DFT results

formula; space group; case; method; ionization potential [eV]
monoclinic Na2S3Zn2(010); #14; film thickness 3.5 Å; DFT-PBEsol; 4.77
monoclinic BiSbTe3; #10; 2D sheet, N = 2 layers; r2SCAN+D4; 4.87